First-principles data

Crystal, Space group, Case, Functional, Result
Na2SbAsSe4, Pc, -, r2SCAN, mean atomic volume 27.6 Å³ per atom
NbSe2I2, C2/m, -, r²SCAN+rVV10, mass per unit volume 5.54 g/cm3; energy above the convex hull of competing phases -27 meV atom⁻¹; cohesive energy 3.69 eV/atom
CeFe2CP, Cmcm, -, r2SCAN, mass per unit volume 7.09 g/cm3; energy above the convex hull of competing phases 144 meV atom⁻¹; cohesive energy 5.42 eV/atom; electronic density of states at the Fermi level N(EF) 0.96 per eV per atom
Mn7Sb2S10, C2, -, r²SCAN+rVV10, net magnetization 0.00 μB/atom
RbInH2, Pmma, -, r2SCAN, mean atomic volume 22.8 Å³ per atom
Li3AuO3, C2/m, -, DD-r²SCANH with spin-orbit coupling, minimum direct energy gap less the fundamental gap with the dielectric-dependent hybrid DD-r²SCANH 0.09 eV
LiSr3TaO6, R-3c, -, r2SCAN, mean atomic volume 14.1 Å³ per atom
weberite-type Na2Te2O7, -, start: HSE06, G₀W₀@HSE06 (with r²SCAN's spin-orbit coupling added), "spin-orbit-corrected minimum direct gap from HSE06-based G₀W₀ 4.01 eV; smallest vertical gap relative to the band gap Eg, both from HSE06-based G₀W₀ with spin-orbit effects included 0.02 eV"